Computed values

intermediate 1 in the scission of the Si-O bond of SiO2 (cluster model Si(OSiH3)(OH)2-OSiH3) by NH3 in an aqueous medium, 3 further explicit waters, etchant at 1 mol/L, associative path; at this point: adduct by ωB97M-V/SMD//B3LYP-D4 => Si–O(leaving group) Wiberg bond index 0.58, central Si atomic charge (IAO) 1.85 e, leaving-oxygen IAO charge -1.03 e, Wiberg bond index (WBI) for the new Si-N bond 0.41
AlCl adsorbed on Ni(111) by r2SCAN+rVV10//rev-vdW-DF2 (remark: the same calculation in rev-vdW-DF2 missed its lab check) => adsorption energy (negative values indicate binding) -3.30 eV, E_f [reference phases: Al(s), HCl(g), H2(g)] -2.53 eV
Si0.5Ge0.5(100)-(2×1), with one H on each dimer atom, O atom (in O2; bonded to O, and to Ge of the surface) of reacted O3 (split into O (on Si) and O2 (on Ge and Si)), coverage 0.82 per nm² by r2SCAN+rVV10 (remark: one random arrangement of the alloy; other products may be lower) => interatomic distance between bonded O atoms 1.46 Å, O–Ge bond length to the surface 1.84 Å, vertical distance above the highest heavy atom of the adsorbate-free surface 1.3 Å
C-type scandium sesquioxide, phosphorus on the oxygen site by r2SCAN => net atomic charge of P from Bader analysis, defect charge state +5 2.33 e, net atomic charge of P from Bader analysis, defect charge state +3 0.95 e, net atomic charge of P from Bader analysis, defect charge state +1 -0.42 e, net atomic charge of P from Bader analysis, defect charge state -1 -1.50 e